Computed values

orthorhombic Na6Fe2(CO3)4(SO4) [Fddd] by r2SCAN+U -> effective mass of electrons along the crystallographic b axis 10 m0, me*[001] 11 m0